| crystal | symmetry | method | result |
|---|---|---|---|
| monoclinic NpO2Br | P2_1/m | r2SCAN+rVV10 | mean Bader basin volume (Np) 15.7 Å³; mean Bader basin volume (O) 14.3 Å³; mean Bader basin volume (Br) 36.9 Å³ |
| tetragonal Nb2FePdSn2 | I-42d | r2SCAN | mean Bader basin volume (Nb) 16.1 Å³; mean Bader basin volume (Fe) 15.6 Å³; mean Bader basin volume (Pd) 21.0 Å³; mean Bader basin volume (Sn) 21.8 Å³ |